Calculations on the calcium lanthanum tantalum oxide Ca2LaTaO6 [#12] with PBEsol yield a transverse speed of sound in a polycrystal of 2.992 km/s and an elastic Debye temperature of 413.6 K.
With PET-OMAD-S (machine-learned potential), we obtain for NaHSe (sodium hydroselenide) [#11] a lowest optical phonon at the zone centre (negative if imaginary) of 41.26 cm⁻¹.
Calculations on Li2InO2F [#164] with LAK yield a formation energy of -2.42 eV per atom.
With HSEsol, we obtain for Ga3NAs2 [#156] (+2.4% biaxial strain in the (10-10) plane) a density of states within about 0.2 eV of the Fermi level of 0.060 states/eV per atom, an energy relative to the unstrained cell of 11.11 meV/atom and a mean in-plane stress, positive in tension of 3.946 GPa.
With PET-OMat-S (machine-learned potential), we obtain for Nb2NiAl3 intermetallic [#166] (remark: without LO-TO splitting) a highest zone-center phonon frequency of 517 cm⁻¹.
Calculations on the vanadium cobalt selenide V6CoSe2 [#189] (on the lattice of Ti6CoSe2) with SCAN (remark: doubtful) yield a density of states within about 0.2 eV of the Fermi level of 0.782 states/eV per atom, a spin polarisation near the Fermi level of -4.49 % and a largest spin moment on one atom of 1.840 μB.
Calculations on BaCF [#12] with HSE06 yield a computed smallest direct gap of 4.749 eV.
With HSE06, we obtain for Hf2Nb2CN [#65] a volume of 14.7 Å³ per atom.
Calculations on the sodium cadmium hydride Na3CdH5 [#140] with mBEEF yield a hole mass (harmonic mean over directions) of 1.141 m_e.
With MACE-MPA-0 (machine-learned potential), we obtain for PtNiCoAl3 intermetallic [#99] a lowest optical phonon at the zone centre (negative if imaginary) of 78.77 cm⁻¹.
Calculations on the scandium manganese niobium oxide Sc2MnNbO7 [#8] with PBEsol (remark: doubtful) yield a hole mass (harmonic mean over directions) of 4.166 m_e.
With MACE-MPA-0 (machine-learned potential), we obtain for CaPdAl6 intermetallic [#123] (-1.6% biaxial strain in the (001) plane) (remark: without LO-TO splitting) a highest zone-center phonon frequency of 363 cm⁻¹.